First-principles data

crystal; system; functional; r(Ru-C) [angstrom]; r(Ru-Cl) [angstrom]; C-Ru-Cl bond angle [deg]
gaseous RuMeCl⁻; quartet, anion of: chloro(methyl)ruthenium; ωB97X-D3(BJ); 2.136; 2.356; 177